| crystal | case | method | remark | result |
|---|---|---|---|---|
| reaction Ru(EtCp)(dmpd)* + O* → Ru(cyclo[C(CH2CH3)CCHCHCH])(dmpd)* + OH* on Ru(10-15) | dmpd: 2,4-dimethylpentadienyl | harmonic transition-state theory on RPBE//rev-vdW-DF2 | an adsorbate's ring lies on the surface, and has nearly left its metal; the barrier may be far too high, as the path may not begin at the reactant's lowest pose | log10 of the site-normalized backward rate constant in s⁻¹ at unit coverages, 300 °C -9.3 |
| reaction Rh(MeCp)* + O* → Rh(cyclo[C(CH2)CHCHCHCH])* + OH* on Rh(111) | - | harmonic transition-state theory on r2SCAN+rVV10//rev-vdW-DF2 | the same calculation in rev-vdW-DF2 missed its lab check on barriers; an adsorbate's ring lies on the surface, and has nearly left its metal; the barrier may be too low, as DFT didn't follow the whole path; the slab's lower magnetic state isn't used | log10 of the site-normalized backward rate constant in s⁻¹ at unit coverages, 300 °C 2.7 |
| fluorine-assisted abstraction SiH4* + F* → SiH3* + HF* on Mo(321) precovered with 10.8 F per nm² | 1.11 nm² cell | harmonic transition-state theory on optB88-vdW//rev-vdW-DF2 | the same calculation in rev-vdW-DF2 missed its lab check on clean surfaces' barriers; the layer rearranges into a higher form than its reference, and a lower one may exist | log10 of the site-normalized backward rate constant in s⁻¹ at unit coverages, 300 °C 3.9 |
| splitting of surface-bound CoCl2 into surface-bound CoCl and Cl on the Al/Co-terminated (110) face of CoAl already carrying 6.6 CH3 adsorbates per square nanometer | 0.91 nm² cell | harmonic transition-state theory on RPBE//rev-vdW-DF2 | - | log10 of the site-normalized backward rate constant in s⁻¹ at unit coverages, 300 °C 10.3; log10 of the reactive sticking coefficient at 300 °C, neglecting site blocking by the layer -5.7 |
| SiH2Cl2* scission to SiH2Cl* + Cl* over Ni-terminated δ-phase Ni2Si (100) (lattice axes b < a < c) carrying 5.7 preadsorbed CO per nm² | 1.05 nm² cell | harmonic transition-state theory on r2SCAN+rVV10//rev-vdW-DF2 | the same calculation in rev-vdW-DF2 missed its lab check on clean surfaces' barriers; the layer rearranges into a higher form than its reference, and a lower one may exist; the barrier may be too high, as the path starts above the reactants' lowest state; the saddle has no imaginary mode on a rigid slab; the barrier may be too low, as DFT didn't follow the whole path | log10 of the site-normalized backward rate constant in s⁻¹ at unit coverages, 300 °C 2.0 |
| splitting of surface-bound SiHCl3 into surface-bound SiHCl2 and Cl on the Co/Si-terminated (100) face of CoSi already carrying 4.3 PF3 adsorbates per square nanometer | 1.17 nm² cell | harmonic transition-state theory on r2SCAN+rVV10//rev-vdW-DF2 | the same calculation in rev-vdW-DF2 missed its lab check on clean surfaces' barriers; the saddle has no imaginary mode on a rigid slab; an earlier saddle may be higher; the slab's lower magnetic state isn't used | log10 of the site-normalized backward rate constant in s⁻¹ at unit coverages, 300 °C -4.0; log10 of the reactive sticking coefficient at 300 °C, neglecting site blocking by the layer -9.9 |
| reaction Si2H6* → 2 SiH3* on Ru/Si-terminated CsCl-type RuSi(110) precovered with 2.1 tmm per nm² | 0.97 nm² cell, tmm: trimethylenemethane | harmonic transition-state theory on r2SCAN+rVV10//rev-vdW-DF2 | the same calculation in rev-vdW-DF2 missed its lab check on clean surfaces' barriers | log10 of the site-normalized backward rate constant in s⁻¹ at unit coverages, 300 °C 0.1; log10 of the reactive sticking coefficient at 300 °C, neglecting site blocking by the layer 0.0 |